{"compound": "Si(111), with one H on each top Si atom, after 5.2 exchanges per nm² of H for Cl", "system": "one impact of a neutral 25 eV Ar atom, incident along the normal, on a line that passes 1.16 Å from Cl 2.0 Å above the top and 1.16 Å from Si 0.1 Å below the top, slab at 0 K", "method": "PBEsol molecular dynamics", "remark": "not checked against measurements; one trajectory, not a mean", "kinetic energy of the reflected Ar [eV]": 1.95, "share of its energy that the reflected Ar keeps [%]": 7.8}
{"compound": "amorphous SiO2 with 4.1 Si-CH3 per nm²", "system": "one impact of a neutral 35 eV Ar atom, 0° incidence, targeted 0.1 Å from the center of the widest gap between the uppermost atoms, passing 1.83 Å from O at −1.7 Å and 1.53 Å from O at −2.5 Å relative to the top, 0 K slab", "method": "r2SCAN molecular dynamics", "remark": "not checked against measurements; the total energy wasn't well conserved; one trajectory, not a mean; a learned potential made the glass", "kinetic energy of the reflected Ar [eV]": 1.04, "share of its energy that the reflected Ar keeps [%]": 3.0}
{"compound": "bare (0001) face of Ru", "system": "one impact of a neutral 75 eV Ar atom, perpendicular impact, aimed 0.77 Å laterally from a surface Ru atom at the very top and 1.30 Å from a deeper Ru atom 2.0 Å beneath the top, 0 K slab", "method": "r2SCAN molecular dynamics", "remark": "one trajectory, not a mean", "kinetic energy of the reflected Ar [eV]": 15.03, "share of its energy that the reflected Ar keeps [%]": 20.0, "exit angle of the reflected Ar (from the normal) [degrees]": 26, "scattering angle of the reflected Ar (from its incident direction) [degrees]": 154}
{"compound": "pristine MgO(100)", "system": "one impact of a neutral 50 eV Ar atom, normal-incidence trajectory aimed 0.1 Å off the highest atom (O), 0.09 Å from O at the top and 0.10 Å from Mg at depth 2.1 Å below the top, slab at 0 K", "method": "r2SCAN molecular dynamics", "remark": "not checked against measurements; one trajectory, not a mean", "kinetic energy of the reflected Ar [eV]": 4.76, "share of its energy that the reflected Ar keeps [%]": 9.5, "exit angle of the reflected Ar (from the normal) [degrees]": 24, "scattering angle of the reflected Ar (from its incident direction) [degrees]": 156}